DFT results

Ag(001) on top of WO3(010); r2SCAN+rVV10; equilibrium interfacial distance d0: 1.73 Å
TiAl(101) on top of β-silicon nitride-structured Si3N4(0001); r2SCAN+rVV10; equilibrium interfacial distance d0: 1.84 Å
CuPd(110) on top of quartz-structured SiO2(0001); r2SCAN+rVV10; equilibrium interfacial distance d0: 2.88 Å
Ta(110) on top of diamond-structured C(111); r2SCAN+rVV10; equilibrium interfacial distance d0: 1.98 Å